NbSe₂Te₂W (space group #156), neutral missing tungsten atom (V_W), 24-atom cell, chemical potentials of the pure elements by SevenNet-l3i5 (machine-learned potential) (remark: doubtful: it includes the strain energy of another functional's geometry) => formation energy E_f 2.35 eV
Li₂NbO₆Ta (space group #146) by PBE0 => theoretical largest energy gap near the Fermi level 5.681 eV, theoretical ε(lowest unoccupied) − ε(highest occupied) 5.681 eV
BiGeSbSe₄ (space group #160) by rev-vdW-DF2 => a 4.064 Å, unit cell dimension c 39.04 Å
Ga₂Li₂Se₃Te (space group #42) by r2SCAN+rVV10 (remark: doubtful: it includes the strain energy of another functional's geometry) => enthalpy of mixing ΔH_mix from the P-4m2 end members LiGaSe₂ and LiGaTe₂ 9.882 meV/atom
nickel, (110) surface slab, thickness ≈ 9 Å, Pt substituted for the outermost Ni by PBE => N(E) within ~0.2 eV of EF 1.735 states/eV per atom, spin polarization near EF -60.35 %, largest on-site spin moment 0.721 μB
Na₂O₄TaZn (space group #187) by TPSS (remark: doubtful) => N(E) within ~0.4 eV of EF 0.119 states/eV per atom
CPbTi₂ (space group #194), hafnium at the titanium position (Hf_Ti), 1-in-16 replacement by MACE-MPA-0 (machine-learned potential) => ΔE_sub 0.02 eV
tetragonal lanthanum vanadate(110) (space group #141), 5.3-Å-thick slab by HSE06 => theoretical lowest direct band-gap energy E_dir 4.840 eV
HfS₈TiZr₂ (space group #38), two-dimensional structure, 1-layer by PBE+D3(BJ) => average nearest-neighbor distance ⟨dNN⟩ 2.426 Å, height difference Δz between the highest and lowest atoms 5.840 Å, a 3.580 Å, b lattice parameter 9.896 Å
Ga₃S₂Se (space group #12), two-dimensional structure, 2-layer-thick film by PBE+D3(BJ) => average nearest-neighbor distance ⟨dNN⟩ 2.381 Å, height difference Δz between the highest and lowest atoms 12.77 Å, mean interlayer distance 7.821 Å
GaInSeTe (space group #160), two-dimensional structure, 3-layer-thick film by PBE+D3(BJ) => electron effective mass 0.13 m₀
N₃PW₂ (space group #8) by PBEsol => bulk modulus B0 299 GPa